Computed values

1. V2Cr2C3 in C2/m, No. 12, +1.5% isotropic strain within the (001) plane: r2SCAN lattice constant a 9.780 Å, lattice constant b 2.940 Å, lattice constant c 5.001 Å, density 5.773 g/cm³, mean distance to the nearest neighbour 1.971 Å, shortest distance from C to its first shell of neighbours 1.952 Å
2. Mo2Ru7Co3 in Pm, No. 6, sheared by +6.75% between the [100] and [010] axes: r2SCAN mean distance to the nearest neighbour 2.557 Å, shortest distance from Mo to its first shell of neighbours 2.576 Å, longest distance from Mo to its first shell of neighbours 2.775 Å
3. CrPt2Cd in P4/mmm, No. 123: HSE06 volume 15.8 Å³ per atom
4. Pt5Cu7 in Cm, No. 8: PBEsol formation energy -0.10 eV per atom
5. Ba2Hg2PBiO in Cm: SG4 (remark: doubtful: the cells may differ in a second way, such as a distortion that only some of them made, so their differences needn't come from the stated change) density of states within about 0.2 eV of the Fermi level 0.084 states/eV per atom
6. SrAg6As2 in P4/mmm: PET-MAD-S 1.6 (machine-learned potential) shear modulus (Hill average) 22.06 GPa, Young's modulus (Hill average) 59.81 GPa, elastic constant C11 98.78 GPa, elastic constant C12 43.55 GPa, elastic constant C13 61.67 GPa, elastic constant C33 93.10 GPa
7. ScAl5B2N8 in P3m1, No. 156: PBEsol formation energy -1.20 eV per atom
8. C14H16N2O6 in P-1, at 4 GPa: r2SCAN+D3(BJ) volume 7.3 Å³ per atom
9. Pt2NiGe3 in R3m, No. 160: HSE06 density of states within about 0.2 eV of the Fermi level 0.378 states/eV per atom
10. AgSn in Pm-3m, No. 221: PBEsol volume 21.3 Å³ per atom
11. PbCdS2 in P3m1, on the lattice of PbCdSe2: LDA (remark: doubtful: a control may not isolate what it is meant to, or may not be quite as described) mean electron effective mass 0.42 electron masses
12. Ir2Co4PtGeSi4 in I4mm: r2SCAN (remark: doubtful: it includes the strain energy of another functional's geometry) formation energy -0.32 eV per atom